Computed values

Crystal & Space group & Case & Method & Result \\
\hline
Al & Fm-3m & free-standing 1.15 nm thick (111) film, 5 atomic layers, with 7.3 O atoms/nm² adsorbed in an ordered layer on the top face & r2SCAN & height of O above the film's highest atom 0.65 Å; shortest distance from adsorbed O to Al 1.82 Å \\
Ta & No. 229 & self-supporting film (orientation (110), thickness 1.17 nm), 5 atomic layers thick, top surface covered by an ordered oxygen overlayer at 6.5 atoms nm⁻² & r2SCAN & height of O above the film's highest atom 1.07 Å; shortest distance from adsorbed O to Ta 2.02 Å \\